[r²SCAN] Ba3CuPtO6 in C2/c: sizes of spin moments (with spin-orbit coupling, Cu) = 0.62 μB
[r²SCAN] U3Rh3Sb4 in I-43d: sizes of spin moments (with spin-orbit coupling, U) = 1.87 μB
[r2SCAN+rVV10] (O2)AuF6 in P-1: sizes of spin moments (with spin-orbit coupling, O) = 0.29 μB, net spin moment (with spin-orbit coupling) = 1.01 μB per formula unit
[r²SCAN] TlPuO in P4/nmm: sizes of spin moments (with spin-orbit coupling, Pu) = 4.16 μB, net spin moment (with spin-orbit coupling) = 4.87 μB per formula unit
[r2SCAN+rVV10] UHIBr in R3m: sizes of spin moments (with spin-orbit coupling, U) = 2.21 μB
[r2SCAN+rVV10] RbPuSe4 in P4/nbm: sizes of spin moments (with spin-orbit coupling, Pu) = 4.64 μB
[r²SCAN] Rb4HgF7 in C2/m: sizes of spin moments (with spin-orbit coupling, Hg) = 0.32 μB
[r2SCAN+U] Ca3PuTi4O12 in Pm: sizes of spin moments (with spin-orbit coupling, Pu) = 4.24 μB, sizes of spin moments (with spin-orbit coupling, Ti) = 0.18 μB, net spin moment (with spin-orbit coupling) = 3.85 μB per formula unit